We ran DFT (r2SCAN) on a neutral O vacancy in perovskite PbRuO3 in Pnma and found that its M_tot(with vacancy) − M_tot(pristine) is -0.07 μB.

We ran DFT (r2SCAN) on a neutral O vacancy (V_O) in lithium lanthanum ruthenium oxide LiLa2RuO6 in P21/c, monoclinic and found that its M_tot(with vacancy) − M_tot(pristine) is 1.58 μB.

When a neutral Cr vacancy (V_Cr) in Cr2Rh3 intermetallic in I4/mmm, tetragonal is calculated with DFT (r2SCAN), the M_tot(with vacancy) − M_tot(pristine) is 1.88 μB.

When a neutral In vacancy (V_In) in lanthanum indium telluride La2InTe in Cmcm, orthorhombic is calculated with r2SCAN+rVV10, the M_tot(with vacancy) − M_tot(pristine) is 0.00 μB.